* carbon [Fd3̄m, no. 227], Au_{C} defect, charge +1, spin 1, about C3v symmetry, nucleus: C with 4 C at 1.52 to 1.55 Å, 3.89 Å from the atom with the most spin, mean of 3 alike: HSE06 isotropic ¹³C hyperfine coupling constant 10.1 MHz, b(¹³C) (where A∥ = a + 2b) 1.50 MHz, atomic spin population (Voronoi partitioning) 0.022 electrons, site-projected net spin of s character (PAW sphere) 0.003 electrons, PAW-sphere p spin population of the atom 0.013 electrons